DFT results

When a (10-10) slab of rhombohedral Al2 N1 P1 in R-3m, rhombohedral (4.6 Å film) is calculated with GGA-PBE, the surface energy γ is 0.50 J/m2.
We ran PET-MAD-S 1.6 (machine-learned potential) on a (11-20) slab of hexagonal N2 Nb1 Zr1 in P-6m2, hexagonal (6.1 Å film) and found that its surface energy γ is 2.66 J/m2.
We ran PET-OMat-S (machine-learned potential) on the (100) surface of In2Ga3PAs4 in I-4m2 (8.2 Å film) and found that its surface energy γ is 0.52 J/m2.
When the (110) surface of TiVGe4 in F222 (8.5 Å film) is calculated with optB88-vdW (remark: doubtful: it includes the strain energy of another functional's geometry), the surface energy γ is 1.54 J/m2.
We ran PET-MAD-S 1.6+D3(BJ) (machine-learned potential) on a (100) slab of alpha-PbO2-type TiO₂ (9.2 Å film) and found that its surface energy γ is 1.73 J/m2. Experimentally, TiO2 (rutile, P42/mnm) has a mean surface energy of 2.2 J/m² (surface enthalpy).
We ran SevenNet-l3i5 (machine-learned potential) on a (11-20) slab of millerite (NiS) (18.8 Å film) and found that its surface energy γ is 0.32 J/m2.
When the (11-20) surface of MgCdSSe in P3m1 (6.2 Å film) is calculated with MACE-MPA-0 (machine-learned potential), the surface energy γ is 0.37 J/m2.
When a (11-20) slab of rhombohedral Br1 Cs1 F6 in R-3, rhombohedral (11.9 Å film) is calculated with PET-MAD-S 1.6 (machine-learned potential), the surface energy γ is 0.11 J/m2.
We ran LDA on a (10-10) slab of NiAs-type SnCu in P6₃/mmc, hexagonal (7.3 Å film) (remark: doubtful: it includes the strain energy of another functional's geometry) and found that its surface energy γ is 1.14 J/m2.
When a (100) slab of orthorhombic Os1 Sb2 in Pnnm, orthorhombic (8.9 Å film) is calculated with LDA, the surface energy γ is 2.25 J/m2.
We ran GGA-PBE on a (100) slab of orthorhombic Mo1 Nb1 Si4 in Cmmm, orthorhombic (6.9 Å film) and found that its surface energy γ is 2.03 J/m2.
We ran GGA-PBE on a (0001) slab of rhombohedral Nb1 W4 in R-3m, rhombohedral (9.3 Å film) and found that its surface energy γ is 3.34 J/m2.
We ran r2SCAN+rVV10 on the (001) surface of W2MoSi6 in C222 (13.2 Å film) (remark: doubtful: it includes the strain energy of another functional's geometry) and found that its surface energy γ is 2.38 J/m2.
We ran GGA-PBE on the (11-20) surface of MgZnO2 in R-3m (4.6 Å film) and found that its surface energy γ is 1.86 J/m2.
When a (010) slab of monoclinic Cu1 In1 Te2 in C2/m, monoclinic (8.3 Å film) is calculated with PET-OMAD-S (machine-learned potential), the surface energy γ is 0.44 J/m2.
We ran LDA on the (11-20) surface of Ga3In2Sb5 in R3m (4.4 Å film) (remark: doubtful: it includes the strain energy of another functional's geometry) and found that its surface energy γ is 0.50 J/m2.
We ran GGA-PBEsol on a (010) slab of monoclinic Cd1 O2 Pb1 in P2₁/m, monoclinic (6.0 Å film) and found that its surface energy γ is 0.44 J/m2.
We ran LDA on a (0001) slab of delta-Ni₂Al₃ (14.8 Å film) (remark: doubtful: it includes the strain energy of another functional's geometry) and found that its surface energy γ is 1.96 J/m2.
We ran GGA-PBE on a (010) slab of orthorhombic Al1 As3 Ga2 in Imm2, orthorhombic (6.1 Å film) and found that its surface energy γ is 0.60 J/m2.
When a (10-10) slab of hexagonal Ge1 Mn1 Pd1 in P-62m, hexagonal (16.0 Å film) is calculated with r²SCAN (remark: doubtful: it includes the strain energy of another functional's geometry), the surface energy γ is 1.28 J/m2.
We ran LDA on a (110) slab of MoSi2-type Au₂Al in I4/mmm, tetragonal (7.0 Å film) and found that its surface energy γ is 1.00 J/m2.
We ran GGA-PBEsol on a (111) slab of bcc Fe (11.3 Å film) and found that its surface energy γ is 3.20 J/m2. Experiment gives Fe (δ, Im-3m) a mean surface energy of 2.08 J/m² (solid at melting point).
We ran GGA-PBEsol on a (10-11) slab of rhombohedral Ir1 Pd1 in R-3m, rhombohedral (9.4 Å film) and found that its surface energy γ is 2.33 J/m2.
When the (100) surface of Ru3Ga in I4/mmm (7.4 Å film) is calculated with WC (remark: doubtful: it includes the strain energy of another functional's geometry), the surface energy γ is 2.64 J/m2.
When a (0001) slab of trigonal Ir2 Si2 Zn1 in P-3m1, trigonal (11.0 Å film) is calculated with GGA-PBE, the surface energy γ is 1.30 J/m2.
We ran GGA-PBEsol on a (100) slab of orthorhombic IrSi (8.3 Å film) and found that its surface energy γ is 2.85 J/m2.
We ran WC on a (111) slab of AuCu3-type ScIn₃ in Pm-3m, cubic (5.1 Å film) (remark: doubtful: it includes the strain energy of another functional's geometry) and found that its surface energy γ is 0.87 J/m2.
When a (110) slab of fcc Co (3.7 Å film) is calculated with MEAM (force field), the surface energy γ is 2.26 J/m2. Experimentally, Co (Fm-3m) has a mean surface energy of 2.282 J/m² (high temperature, near melting point).
When the (010) surface of IrPtGeSi in Pmc21 (18.2 Å film) is calculated with GGA-PBE (remark: doubtful: it includes the strain energy of another functional's geometry), the surface energy γ is 1.90 J/m2.
We ran revPBE on a (10-10) slab of hexagonal Ir1 Mn3 in P6₃/mmc, hexagonal (4.4 Å film) (remark: doubtful: it includes the strain energy of another functional's geometry) and found that its surface energy γ is 2.61 J/m2.
We ran LDA on a (100) slab of tetragonal Au2 Ca2 Pb1 in P4/mbm, tetragonal (11.9 Å film) and found that its surface energy γ is 1.16 J/m2.
When a (100) slab of monoclinic Rh1 Ru1 in C2, monoclinic (9.1 Å film) is calculated with PET-OMAD-S (machine-learned potential), the surface energy γ is 3.00 J/m2.